Task: estimate the HSE06 with spin–orbit coupling result for hole transport in CuYCaSe3 (Cmcm).
Answer: thermoelectric power at 600 K and a carrier density of 1e+18 cm⁻³ 570 μV K⁻¹, thermoelectric power at 600 K and a carrier density of 1e+19 cm⁻³ 375 μV K⁻¹, thermoelectric power at 600 K and a carrier density of 1e+20 cm⁻³ 198 μV K⁻¹ and thermoelectric power at 600 K and a carrier density of 1e+21 cm⁻³ 74 μV K⁻¹

Task: estimate the r2SCAN with spin–orbit coupling result for n-type conduction in Bi2AgSe3Cl (P2_1/m) (remark: The undoped crystal's own electrons and holes change the coefficient by 10 μV/K or more up to 10¹⁸ per cm³ at 600 K and up to 10¹⁹ at 900 K, and the second set's often at heavier doping and lower temperature too. Those values, of which some even have their sign reversed, hang on the gap, and on giving electrons and holes the same relaxation time. r2SCAN usually makes a gap too narrow. HSE06 gives these bands a gap of 0.81 eV).
Answer: thermoelectric power at 600 K and a carrier density of 1e+18 cm⁻³ -307 μV K⁻¹, thermoelectric power at 600 K and a carrier density of 1e+19 cm⁻³ -340 μV K⁻¹, thermoelectric power at 600 K and a carrier density of 1e+20 cm⁻³ -184 μV K⁻¹ and thermoelectric power at 600 K and a carrier density of 1e+21 cm⁻³ -54 μV K⁻¹